## Fe2Si8As3P5 (space group P1)
MGGAC results
remark: doubtful
hole mass (harmonic mean over directions): 2.154 m_e

## ZnCu4La5 (101) (space group P4/mmm), 3.5 Å thick film
r2SCAN+rVV10 results
density of states within about 0.2 eV of the Fermi level: 1.157 states/eV per atom

## MgNaRbO2, slab cut parallel to the (001) plane, thickness t ≈ 9 Å (ordered-cell indices)
HSE06 results
calculated band gap: 2.9 eV

## Mo2GeSi3 (space group P4mm), (110) surface, 4.6 Å film
rev-vdW-DF2 results
work function: 4.5 eV